{"compound": "MgZn3O4 (11-20)", "space_group": "P3m1", "system": "6.6 Å film", "method": "r2SCAN+rVV10", "electron affinity [eV]": 3.81}
{"compound": "GeSb2SeTe3", "space_group": "R3m", "system": "nanosheet, 2 layers", "method": "GGA-PBE", "remark": "doubtful", "electron affinity [eV]": 4.27}
{"compound": "Ba2CdAs2 (100)", "space_group": "Cmc21", "system": "6.8 Å film", "method": "GGA-PBE", "electron affinity [eV]": 2.69}
{"compound": "cubic Mg2Ge (111)", "system": "14.8 Å film", "method": "PW91", "electron affinity [eV]": 2.85}